Simulation summary

## NbRhPtPd [I$\bar{4}$m2], point defect Nb$_{\mathrm{Pd}}^{0}$, 32-atom supercell, elemental reference states
HSE06 hybrid DFT results
remark: doubtful: it includes the strain energy of another functional's geometry
formation energy: -0.2 eV

## Si5Ge3Sn2 [Imm2], neutral Ge vacancy (site 3 of 3), 30-atom cell, from the pure elements
r2SCAN-L results
remark: doubtful: it includes the strain energy of another functional's geometry
formation energy: 3.2 eV